Simulation summary

HISS run on tetragonal Cu2Al3 (I4/mmm), at p = 4 GPa finished: cell volume per atom = 13.7 Å^3/atom
SevenNet-0 (machine-learned potential) run on tetragonal Zn3Mo (P4/mmm) finished: cell volume per atom = 14.5 Å^3/atom